amorphous Ga-Zn mixed oxide with a molar Ga-to-Zn ratio of 1:5, O atom (neighbours Zn at 1.93 Å (which has 4 O), Zn at 1.98 Å (4 O), Zn at 1.99 Å (3 O), Zn at 2.23 Å (4 O); 3.94 Å from the defect) at an O vacancy (charge +2; the missing O was bonded to 4 Zn; nearest metals Zn at 2.0 Å, Zn at 2.2 Å, Zn at 2.6 Å, Zn at 2.9 Å and Zn at 3.3 Å), broadening of 1 eV, energy axis shifted so the ZnO peak matches experiment; r2SCAN with a full core hole (remark: such values missed their lab check; a learned potential made the glass); energy of the 5th of 5 peaks in the oxygen K-edge X-ray absorption spectrum: 544.0 eV
amorphous Ga-Zn mixed oxide with a molar Ga-to-Zn ratio of 1:2, O atom (neighbours Ga at 1.83 Å (which has 4 O), Zn at 1.91 Å (4 O), Zn at 1.91 Å (4 O)), defect-free melt-quenched model 7, after rearrangement to a lower-energy configuration, 1 eV broadening, energies calibrated against the measured peak of ZnO; r2SCAN with a full core hole (remark: such values missed their lab check; a learned potential made the glass); energy of the 5th of 5 peaks in the oxygen K-edge X-ray absorption spectrum: 545.9 eV
amorphous In-Ga-Zn oxide (In:Ga:Zn = 2:1:1), O atom (neighbours Ga at 1.85 Å (which has 4 O), Zn at 1.91 Å (4 O), In at 2.23 Å (5 O), In at 2.24 Å (6 O); 3.13 Å from the defect) at an O vacancy (charge +2; the missing O was bonded to 1 In and 2 Ga; nearest metals Ga at 1.7 Å, Ga at 2.2 Å, In at 2.3 Å, Zn at 3.1 Å and In at 3.3 Å), 1 eV broadening, energy scale calibrated to ZnO's measured peak; LAK with a full core hole on r2SCAN geometries (remark: such values missed their lab check; a learned potential made the glass; includes a lasting rearrangement of the glass); energy of the 5th of 5 peaks in the oxygen K-edge X-ray absorption spectrum: 546.5 eV
a-In–Ga–Zn–O with cation ratio In:Ga:Zn = 4:1:1, O atom (neighbours Ga at 1.93 Å (which has 4 O), In at 2.11 Å (5 O), In at 2.13 Å (5 O), In at 2.24 Å (6 O)), defect-free, melt-quenched sample 5, broadened by 1 eV, energy scale aligned to the experimental peak of ZnO; r2SCAN with a full core hole (remark: such values missed their lab check; a learned potential made the glass); energy of the 5th of 5 peaks in the oxygen K-edge X-ray absorption spectrum: 546.9 eV
amorphous In-Zn oxide (In:Zn = 1:5), O atom (neighbours Zn at 1.93 Å (which has 4 O), Zn at 1.99 Å (4 O), Zn at 2.04 Å (4 O), Zn at 2.07 Å (5 O)), defect-free, quenched sample 2, 1 eV broadening, energy scale calibrated to ZnO's measured peak; r2SCAN with half a core hole (remark: such values missed their lab check; a learned potential made the glass); energy of the 5th of 5 peaks in the oxygen K-edge X-ray absorption spectrum: 545.0 eV